First-principles data

Q: What does SevenNet-l3i5 (machine-learned potential) give for Ca₄Ta₂O₉ [P6₃/m, No. 176]?
A: The Hill-averaged shear modulus GH is 46.41 GPa, the isotropic Young's modulus in the Voigt–Reuss–Hill (VRH) scheme is 120.3 GPa, the C11 is 199.9 GPa, the C12 is 96.78 GPa, the C13 is 53.21 GPa and the C33 is 123.0 GPa.

Task: estimate the PET-MAD-S 1.6+D3(BJ) (machine-learned potential) result for Li₂HgSiS₂Se₂ [Fmm2, No. 42].
Answer: Hill-averaged shear modulus GH 19.20 GPa, isotropic Young's modulus in the Voigt–Reuss–Hill (VRH) scheme 50.00 GPa, ν_VRH 0.302, longitudinal sound velocity vl (polycrystalline) 3.909 km/s, aggregate shear-wave velocity VS 2.083 km/s and Debye temperature from elastic wave velocities 248.1 K

Task: estimate the PBEsol result for Ga₅N₄P [Imm2, No. 44].
Answer: Hill-averaged shear modulus GH 87.31 GPa, isotropic Young's modulus in the Voigt–Reuss–Hill (VRH) scheme 220.4 GPa, ν_VRH 0.262, hardness (Vickers, empirical estimate) 13.18 GPa, longitudinal sound velocity vl (polycrystalline) 6.925 km/s and aggregate shear-wave velocity VS 3.933 km/s

Q: What does PBEsol give for CaPdF₅ [C2/c, No. 15]?
A: The Hill-averaged shear modulus GH is 25.15 GPa, the isotropic Young's modulus in the Voigt–Reuss–Hill (VRH) scheme is 67.92 GPa, the ν_VRH is 0.350, the longitudinal sound velocity vl (polycrystalline) is 5.389 km/s, the aggregate shear-wave velocity VS is 2.585 km/s and the Debye temperature from elastic wave velocities is 349.2 K.